Computed values

MEAM (force field) predicts that a (110) slab of Fe5CoNi4 (space group P2/m, no. 10) (slab thickness = 8.5 Å) has a surface energy per unit area of 2.19 J m⁻².

DFT (PBE) predicts that a (110) slab of HfZrN2 (space group P4/mmm, no. 123) (slab thickness = 9.0 Å) has a workfunction of 2.12 eV.

DFT-LDA predicts that Na2TaNbO6 (space group R3) (remark: doubtful: it includes the strain energy of another functional's geometry) has a ΔE_f of -2.85 eV per atom.

DFT (PBE) gives a (100) slab of Nb2AsP (space group Imm2, no. 44) (slab thickness = 8.5 Å) an average distance from each atom to its closest neighbor of 2.499 Å, a slab thickness d between the centres of the outermost atoms of 7.006 Å and a closest atom–atom distance of 2.365 Å.

DFT (PBEsol) gives AgIn (space group P3m1, no. 156) a mean Fermi velocity ⟨v_F⟩ of 9.409 10⁵ m/s.

DFT (PBEsol) gives a (010) film of HfVO4 (about 13 Å thick ({110} on the underlying tetragonal axes), with Se for the outermost O) a near-Fermi-level density of states (DOS, window half-width ≈ 0.2 eV) of 0.569 states/eV per atom, a spin polarisation of the electronic states near the Fermi level of 94.59 % and a maximum local spin moment of 1.081 Bohr magnetons.

DFT-LDA gives the (010) surface of TiNbO4 (space group Cmmm) (6.7 Å film) an average distance from each atom to its closest neighbor of 1.893 Å, a slab thickness d between the centres of the outermost atoms of 6.163 Å and a closest atom–atom distance of 1.837 Å.

HSE06@PBE predicts that a sheet of Al2SeS (space group R3m) (1 layer) (remark: doubtful) has a conduction band minimum below the vacuum level of 3.67 eV.

r²SCAN+rVV10 predicts that a (001) slab of Hf2Cd (space group I4/mmm, no. 139) (slab thickness = 6.9 Å) has a near-Fermi-level density of states (DOS, window half-width ≈ 0.2 eV) of 1.856 states/eV per atom.

DFT (PBE) predicts that a neutral Nb vacancy in niobium diarsenide (space group C2/m, no. 12) (calculated in a cell of 36 atoms) has an average outward displacement of the defect's nearest neighbors of -0.002 Å and a maximum atomic displacement in the host lattice of 0.114 Å.

Experimentally, bulk SnO2 (rutile, P42/mnm) has a band gap of 3.5 eV. DFT (PBEsol) predicts that the (0001) surface of SnO2 (space group P3121) (10.4 Å film) has a theoretical energy gap of 1.80 eV.

DFT (r2SCAN) gives a (001) slab of Hf2ZrC3 (space group Immm, no. 71) (slab thickness = 19.5 Å) (remark: doubtful: it includes the strain energy of another functional's geometry) a surface energy per unit area of 3.94 J m⁻².

PBE+D4 gives the (11-20) surface of SrAl2Si2 (space group P-3m1) (6.3 Å film) (remark: doubtful: it includes the strain energy of another functional's geometry) a surface energy per unit area of 1.02 J m⁻².

When bulk ZnSe0.5Te0.5 (alloy, F-43m) is measured, the band gap is 2.3 eV. HSE06@PBE gives a (11-20) slab of Zn2SeTe (space group P3m1, no. 156) (slab thickness = 8.3 Å) a theoretical lowest direct bandgap of 2.792 eV.

PET-OMat-S (machine-learned potential) predicts that a (11-20) slab of PtSeTe (space group P3m1, no. 156) (slab thickness = 9.8 Å) has a surface energy per unit area of 0.82 J m⁻².

DFT (r2SCAN) gives a (001) slab of Ta2NbGe6 (space group C222, no. 21) (slab thickness = 20.5 Å) (remark: doubtful: it includes the strain energy of another functional's geometry) a surface energy per unit area of 1.87 J m⁻².

DFT (PBE) gives Al2InGaO6 (space group R3, no. 146) a ΔE_f of -2.27 eV per atom.

DFT (PBE) gives a Sn-for-Ga substitution (site 1 of 5) in Ga5AlP6 (space group P3m1, no. 156) (20% Sn doping) a theoretical E_LUMO − E_HOMO of 0.000 eV.

PBE+D3 gives SiC2O6 (space group C222, no. 21) (remark: doubtful) an effective mass of electrons of 0.62 m₀.

rev-vdW-DF2 predicts that a sheet of SnPbO2 (space group P4/nmm) (4 layers) has a theoretical lowest direct bandgap of 1.716 eV.

PW91 gives the (100) surface of RuB2 (space group Pmmn) (4.3 Å film) a workfunction of 4.94 eV.

PBE+D3 predicts that a neutral native Mg interstitial in MgZnO2 (space group P3m1, no. 156) (relative to the pure elements, supercell of 36 atoms) (remark: doubtful: it includes the strain energy of another functional's geometry) has a formation energy of 1.43 eV.

PET-OMat-S (machine-learned potential) predicts that neutral Hf on the Ti site in a sheet of Hf2TiS6 (relative to the pure elements, supercell of 36 atoms) has a formation energy of -0.94 eV.

DFT (PBEsol) gives a (111) slab of MoIr3 (space group Pm-3m, no. 221) (slab thickness = 4.4 Å) a surface energy per unit area of 2.62 J m⁻².